{"compound": "Si(001)-2×1 with adsorbed H on all spectator sites", "system": "band of the antisymmetric C-H stretch of CH3 bonded to Si (2 modes per cell) at the reacting site after the step SiH3CH3(g) → SiH3* + CH3* (at the two atoms of one dimer (bare Si and bare Si)), slab model with a cell area of 2.4 nm²", "method": "GGA-PBEsol", "remark": "not checked against measurements; the product may have lower forms; rough, from few k-points", "infrared intensity (per cell, summed over both in-plane directions) [km/mol]": 1.5}
{"compound": "rutile TiO2", "space_group": "P42/mnm", "system": "Mg on Ti's site next to a vacancy of O, charge +1, spin 1/2, about C1 symmetry, nucleus: O with 2 Ti at 1.99 to 2.24 Å and 1 Mg at 2.00 Å, with the most spin", "method": "HSE06 hybrid DFT", "remark": "this charge is never the stable one", "isotropic ¹⁷O hyperfine coupling a [MHz]": -51.1, "axial ¹⁷O hyperfine coupling b (A∥ = a + 2b) [MHz]": -129, "quadrupole coupling eQVzz/h of ¹⁷O [MHz]": -13.8, "field-gradient asymmetry η": 0.20, "net spin on the atom (in its Voronoi cell) [electrons]": 0.865, "net s spin on the atom (in its PAW sphere) [electrons]": 0.013}
{"compound": "amorphous In-Ga oxide (In:Ga = 1:5)", "system": "Ga atom (bonded to 5 O; 3.72 Å from the defect) at an O vacancy holding two H (charge +2; as one H on metal and a hydroxyl; the missing O was bonded to 3 Ga; nearest metals Ga at 1.9 Å, Ga at 2.2 Å, Ga at 2.3 Å, In at 3.5 Å and Ga at 3.7 Å)", "method": "HSE06 on r²SCAN geometries", "remark": "such values missed their lab check; a learned potential made the glass", "quadrupole coupling C_Q of ⁷¹Ga [MHz]": 13.7}
{"compound": "AlN(0001), with OH on three in four of the top Al atoms and H2O on the rest, after adsorbing 8.0 HCl per nm²", "system": "1.00 nm² cell", "method": "r²SCAN+rVV10", "remark": "a rebuilt layer, which a real surface needn't reach; from a provisional projection; the polar slab has an unscreened field; the starting surface has a lower form", "mean H-N ICOHP (added H bonded to 1 N) [eV]": -9.06, "mean H-N bond order ICOBI (added H bonded to 1 N)": 0.82}
{"compound": "interstitial H in amorphous In-Al-Zn oxide (In:Al:Zn = 3:1:2)", "system": "mean over samples", "method": "HSE06 hybrid DFT", "remark": "a learned potential made the glass; the activation energy is too high, to judge by measurements on In-Ga-Zn oxides", "long-range migration barrier from the deepest site (charge +1) [eV]": 1.36}
{"compound": "additional zirconium atom in the amorphous TiB2 matrix", "system": "initially placed in the largest voids and relaxed, averaged over sites", "method": "r2SCAN meta-GGA", "remark": "this method missed its lab check; a learned potential made the glass; an estimate, as the glass settled further at some sites; single hops understate the barrier to diffusion", "solution energy at the easiest hop's saddle (against bulk Zr) [eV]": 2.61}
{"compound": "gaseous Fe(C6H6)(C4H6)", "system": "name: (benzene)(butadiene)iron", "method": "PBE0-D3(BJ)//ωB97X-D3(BJ)", "remark": "not checked against measurements; the double hybrid and the other functionals disagree", "vertical ionization energy [eV]": 6.19, "adiabatic ionization energy [eV]": 5.70}
{"compound": "amorphous Al2O3 film on amorphous SiO2", "system": "O atom (bonded to 1 Si at 1.70 Å and 2 Al at 1.78 to 1.86 Å; 4.0 Å from the defect's centre; 0.6 Å into the amorphous Al2O3 from the interface) at an O vacancy with added 2 H (charge +4; 2.4 Å into the amorphous Al2O3 from the interface) in a stack", "method": "HSE06 ΔSCF", "remark": "atoms' shifts narrowly missed their lab check; one small model of the interface; includes a wider rearrangement of the stack; an unsure alignment; atoms move off their sites; the passivant doesn't stay bonded at the defect", "core-level O 1s binding-energy shift (relative to the mean line inside the amorphous Al2O3 without the defect) [eV]": 2.35}
{"compound": "La on Si's site in a stack of amorphous HfO2 and amorphous SiO2 between TiN(001) electrodes with 1.7 more O per nm²", "system": "9.6 Å from the electrode's outer plane at interface 2 (with the amorphous SiO2) and 1.2 Å from the boundary between the oxides, in the amorphous SiO2, at a site bonded to 4 O, 8.6×10¹³ per cm²", "method": "r2SCAN meta-GGA", "remark": "one site in one model; the defect moves or rebonds away from this site", "charge state at the electrode's Fermi level [e]": -1, "number of Bader electrons that the electrode gains from the defect": -0.43, "Bader charge of the La atom [e]": 2.21, "length of the La atom's shortest bond, to O [Å]": 2.120}
{"compound": "Mg replacing Si at the (113) twin boundary in C54-phase TiSi2", "system": "boundary solute density of one atom per 0.72 nm², a, b and c assigned from shortest to longest axis", "method": "RPBE", "remark": "not checked against measurements; the fracture surfaces are metastable", "Rice-Wang change in the work of separation per solute atom (negative if embrittling) (solute left where the cleavage finds it) [eV]": -0.24}
{"compound": "Al2O3-covered GaN(0001)", "system": "O atom (bonded to 3 Al at 1.85 to 1.89 Å; 2.8 Å from the defect's centre; 3.5 Å into the amorphous Al2O3 from the interface at the N face (000-1) of GaN) at interstitial H (charge +1; 5.3 Å into the amorphous Al2O3 from the interface at the N face (000-1) of GaN) in a stack", "method": "HSE06 hybrid DFT", "remark": "one small model of the interface; the glass has partly ordered; includes a wider rearrangement of the stack", "intrinsic-atomic-orbital (IAO) charge of O (ground state) [e]": -0.87}
{"compound": "HCO adsorbed on Mo(110) precovered with 1.7 C6H6 per nm²", "system": "1.75 nm² cell", "method": "rev-vdW-DF2", "remark": "this method missed its lab check on clean surfaces; the clean surface's cell may differ in width", "change in adsorption energy from the clean surface (positive if weaker) [eV]": -0.02}